Compound  Space group  Theory  Result
Ga2ThCl6  P2_1/c, no. 14  r²SCAN+rVV10  electrons per atom (filled shells, Cl 3p) 5.3; band centre from the valence band top (filled shells, Cl 3p) -2.07 eV
LaUO4  R-3m, no. 166  r²SCAN+U  electron mass (in the ab plane) 10 m_e
Zr3Hg  Pm-3n  r2SCAN  unscreened plasma energy of free electrons 3.52 eV; lowest plasmon 15.71 eV; plasmonic quality −ε1/ε2 at 633 nm 0.65; sunlight absorbed by an opaque piece 33 %; daylight through a 10 nm film 22 %; mean interband ε2 from 800 to 2500 nm 61
PdCuAu2  P4/mmm, no. 123  r2SCAN  resistivity times mean free path along worst axis 10.8 ×10⁻¹⁶ Ω m²